Simulation summary

Formula & Symmetry & Functional & Remark & net spin moment [Bohr magnetons per atom] \\
\hline
Li$_{5}$GdAg$_{4}$ & C2/m & r2SCAN meta-GGA & the magnetic order is undecided & 0.8 \\
Fe$_{2}$BrF$_{5}$ & P4/mmm & r2SCAN meta-GGA & - & 0.0 \\
LaO(OH) & Pca2$_{1}$ & HSE06 hybrid DFT & - & 0.0 \\
CuBr & P-43n & r2SCAN+D4 & - & 0.0 \\
LaNbO$_{3}$ & Pnma & r2SCAN meta-GGA & - & 0.0 \\
AgSeO3 & Pnma & r2SCAN meta-GGA & - & 0.2 \\
Li$_{5}$MnN$_{4}$ & I-42m & r2SCAN meta-GGA & - & 0.0 \\
HfBr$_{2}$F & C2/m & r2SCAN+rVV10 & - & 0.0 \\
CsLaTe$_{2}$ & P6$_{3}$/mmc & DFT (PBE) & - & 0.0 \\
LiLaO$_{2}$ & P3m1 & r2SCAN meta-GGA & - & 0.0 \\
Eu$_{6}$Sn$_{2}$CF & Fm-3m & r2SCAN meta-GGA & - & 4.1 \\
SrYb$_{4}$Si$_{5}$O$_{17}$ & P2$_{1}$/m & r2SCAN meta-GGA & the magnetic order is undecided & 0.0 \\